DFT results

monoclinic hafnium dioxide (P2₁/c, #14), Fe_Hf center, charge +2, spin 3, about C1 symmetry, nucleus: Hf with 7 O at 2.02 to 2.23 Å, 3.91 Å from the atom with the most spin; DD-PBE0 on HSE06 geometries (remark: hardly checked against measurements for such a metal; a lower, rearranged state exists; the isotropic part lacks core polarization); isotropic ¹⁷⁷Hf hyperfine coupling a: -4.89 MHz; axial ¹⁷⁷Hf hyperfine coupling b (A∥ = a + 2b): 0.12 MHz